Simulation summary

Q: What does DFT-PBE give for Heusler Ni$_2$TiGa?
A: The shear modulus is 48.8 GPa and the Young's modulus is 133 GPa.

Task: estimate the DFT-PBE result for Mg4Rh7P6 (space group Im-3m).
Answer: net moment 0.00 μB per atom

Task: estimate the r²SCAN+rVV10 result for Ta3MoSe2 (space group P4mm).
Answer: volume 18.7 Å³ per atom

Task: estimate the r²SCAN+rVV10 result for Ag$_2$Cu$_2$O$_3$ (space group I4$_1$/amd, No. 141).
Answer: density 7.13 g/cm³, energy above competing phases 17 meV/atom and cohesive energy 3.83 eV/atom

Task: estimate the DFT-PBE result for Ti$_2$FeCu (space group Fm-3m, No. 225).
Answer: volume 13.7 Å³ per atom

Q: What does DFT-PBE give for GdTiC$_2$ (space group R-3m, No. 166)?
A: The shear modulus is 95 GPa and the Young's modulus is 240 GPa.

Measurements on ZrH2 (I4/mmm) find a bulk modulus of 125 GPa.
Q: What does DFT-PBE give for epsilon-zirconium dihydride (space group I4/mmm, No. 139)?
A: The bulk modulus is 132 GPa.

Task: estimate the DFT (r2SCAN) result for CeYNp2O6 (space group Pm).
Answer: net moment 0.90 μB per atom

Q: What does r²SCAN+rVV10 give for RbAu$_2$Br$_7$ (space group C2, No. 5)?
A: The energy of formation is -0.53 eV per atom.

Task: estimate the hybrid DFT (HSE06) result for Cd$_3$Te$_2$Cl$_2$ (space group I2$_1$3, No. 199).
Answer: theoretical least direct gap 2.63 eV

Q: What does spin-polarised G0W0@HSE06 give for Zn2FeO3 (space group I-4m2) (start: HSE06)?
A: The margin from the conduction edge up to the lowest empty d level by G0W0 from HSE06 is 3.19 eV.

Q: What does hybrid DFT (HSE06) give for CsRbMg$_2$Bi$_2$ (space group P4mm, No. 99)?
A: The theoretical least direct gap is 1.07 eV.

Task: estimate the DFT (r2SCAN) result for ScNiAs$_2$ (space group P-3m1, No. 164).
Answer: volume 17.1 Å³ per atom

Q: What does HSE06+D3 give for Li$_4$NbSe$_2$Cl$_3$ (space group R3m, No. 160)?
A: The energy of formation is -1.76 eV per atom.

Task: estimate the r²SCAN+U fit to orders, Monte Carlo result for Rb$_3$Cr$_4$F$_{12}$ (space group R-3m, No. 166).
Answer: Curie temperature by the fit to orders 108 K

Task: estimate the DD-r²SCANH with spin-orbit coupling result for magnesium indium sulfide (space group P-3m1, No. 164).
Answer: theoretical band gap 2.60 eV

Task: estimate the HSEsol result for cesium monoantimonide (space group P4$_1$, No. 76).
Answer: energy of formation -0.48 eV per atom

Q: What does hybrid DFT (HSE06) give for NaBiHf$_2$O$_6$ (space group Imm2, No. 44)?
A: The net moment is 0.00 μB per atom.

Task: estimate the r²SCAN+rVV10 result for FePS$_4$ (space group C2/m, No. 12).
Answer: density 2.89 g/cm³, energy above competing phases 43 meV/atom and cohesive energy 3.81 eV/atom

Task: estimate the hybrid DFT (HSE06) result for LiAlSi$_2$O$_6$ (space group P1, No. 1).
Answer: theoretical least direct gap 6.79 eV

Task: estimate the r²SCAN+rVV10 result for NaBeN (space group Cmce, No. 64).
Answer: density 2.39 g/cm³, energy above competing phases -42 meV/atom and cohesive energy 4.05 eV/atom

Task: estimate the DFT (r2SCAN) result for Sr$_4$ZrRu$_3$O$_{12}$ (space group P2$_1$/c, No. 14).
Answer: density 6.20 g/cm³, energy above competing phases 9 meV/atom, cohesive energy 5.72 eV/atom and states at Fermi level 0.14 per eV per atom

Measurements on MnCoSb (F-43m) find a saturation moment per atom of 1.33 μB (C1b).
Task: estimate the DFT (r2SCAN) result for half-Heusler MnCoSb (space group F-43m).
Answer: largest atomic moment 3.68 μB, magnetisation 0.73 T, size of the spin polarisation at Fermi level 68 % and lead of parallel spins over the best other order 9 meV per magnetic atom

Task: estimate the r²SCAN+U result for NaMnSbO$_4$ (space group P4/nmm, No. 129).
Answer: theoretical least direct gap 1.73 eV